Simulation summary

Formula	Space group	Functional	Formation energy [eV per atom]
Ga₇N₃Sb₄	No. 146	PBEsol	-0.03
Ti₂W	No. 164	r2SCAN	0.01